crystal & case & theory & remark & result \\
\hline
a-MoO3 with 4.1 OH/nm² (Mo native oxide model) & MoO2Cl2 adsorbed on a full inhibitor layer of pyridine (bound by pyridine → C5H4N* + H*; 2.0 per nm²), surface cell area 1.46 nm² & optB88-vdW//r2SCAN+rVV10 & not checked against measurements; a structure isn't fully relaxed; its electronic state is in doubt; one patch of a glass that a learned potential made & energy of molecular adsorption, with negative values meaning bound -1.80 eV \\
pristine Ru(0001) & reaction Ru(EtCp)2 → C14H17Ru* + H* (by C-H scission; Ru(EtCp)2 = bis(ethylcyclopentadienyl)ruthenium) at a full inhibitor layer of 1,3-diisopropylimidazol-2-ylidene (bound by IiPr → C9H15N2* + ½ H2; 1.9 per nm²), less one molecule per cell,, surface cell area 1.57 nm² & r2SCAN+rVV10 & not checked against measurements & ETS relative to the separated reactants -0.75 eV; energy barrier with respect to the adsorbed state 0.01 eV; ΔETS = ETS(with inhibitor) − ETS(without inhibitor), best site on each surface 1.54 eV; reaction energy to the adsorbed products, relative to the separated reactants -1.78 eV \\
bare Cu(111) & reaction Ru(chd)(CO)3 → Ru(chd)(CO)2* + CO* (Ru(chd)(CO)3 = tricarbonyl(1,3-cyclohexadiene)ruthenium) at a full inhibitor layer of butanethiol (bound by BuSH → C4H9S* + ½ H2; 6.1 per nm²), 1.48 nm² cell & r2SCAN+rVV10 & not checked against measurements; a surface atom is drawn up, over an unknown barrier; from a constrained structure, not a true saddle & ETS relative to the separated reactants 4.27 eV; energy barrier with respect to the adsorbed state 4.64 eV; ΔETS = ETS(with inhibitor) − ETS(without inhibitor), best site on each surface 5.32 eV \\
amorphous SiO2 with 4.1 OH per nm² & reaction Ru(PhEt)(Et-chd) → Ru(PhEt)* + Et-chd (Ru(PhEt)(Et-chd) = (1-ethyl-1,4-cyclohexadiene)(ethylbenzene)ruthenium) at a full inhibitor layer of (dimethylamino)trimethylsilane (bound by SiMe3(NMe2) + H* → SiC3H9* + C2H7N; 2.8 per nm²), 1.45 nm² cell, gas at 10 Pa & transition-state theory on r2SCAN+rVV10 & not checked against measurements; a higher saddle may lie on the way; crowded by its periodic images; from a constrained structure, not a true saddle; one patch of a glass that a learned potential made; the constraint may raise the top; the slab has a lower form; the true top may be higher; with estimated vibrations & log10 of the surface reaction rate constant relative to the adsorbed state, k in s⁻¹, T = 250 °C -24.2 \\
(110)-oriented W with a (2×1) superstructure of O in threefold hollows (one O per two surface W atoms) & reaction [C4H9S]* + Ru(EtCp)2 → EtCp* + [C4H9S]Ru(EtCp) (Ru(EtCp)2 = bis(ethylcyclopentadienyl)ruthenium) at a full inhibitor layer of butanethiol (bound by BuSH → C4H9S* + ½ H2; 5.3 per nm²), less one molecule per cell,, 1.70 nm² surface unit cell, gas-phase pressure of 10 Pa & transition-state theory on r2SCAN+rVV10 & not checked against measurements; a lower path may exist; from a constrained structure, not a true saddle; the reference layer relaxed to a lower form; with estimated vibrations & Arrhenius activation energy at 250 °C, relative to the adsorbed state 4.66 eV; base-10 logarithm of the Arrhenius A factor for reaction from the adsorbed precursor state in s⁻¹ at 250 °C 13.5; log10 of the surface reaction rate constant relative to the adsorbed state, k in s⁻¹, T = 250 °C -31.4; log10 of the reactive sticking coefficient at 250 °C -43.2 \\
clean TiN(100) surface & bis(acetylacetonato)dicarbonylruthenium adsorbed on a full inhibitor layer of bis(dimethylamino)dimethylsilane (bound by SiMe2(NMe2)2 → SiC4H12N* + C2H6N*; 1.1 per nm²), less one molecule per cell,, 1.78 nm² surface unit cell, gas-phase pressure of 10 Pa & transition-state theory on r2SCAN+rVV10 & not checked against measurements; with estimated vibrations & lg θeq for molecular adsorption at 250 °C, with no reactions considered 0.0 \\
amorphous Al2O3 with 7.2 OH per nm² & reaction O-H* + Si(nPr)Cl3 → O-Si(nPr)Cl2* + HCl (Si(nPr)Cl3 = trichloro(propyl)silane), 1.11 nm² cell & rev-vdW-DF2//r2SCAN+rVV10 & r2SCAN+rVV10 missed its lab check on barriers; a lower path may exist; an adduct forms first, over the path's highest saddle; one patch of a glass that a learned potential made; the slab has a lower form & transition-state energy of an earlier step on adsorption (relative to the separated reactants) -0.44 eV \\
hydroxylated (-111) surface of monoclinic HfO2 with terminal and bridging OH coverages of 2.3 and 2.3 nm⁻², respectively & inhibitor layer of butanethiol (bound by BuSH + OH* → C4H9S* + H2O), surface cell area 1.31 nm² & rev-vdW-DF2//r2SCAN+rVV10 & r2SCAN+rVV10 missed its lab check on layers' densities and losses & coverage-dependent reaction energy per added molecule (0 to 0.8 molecules per nm²) -0.24 eV \\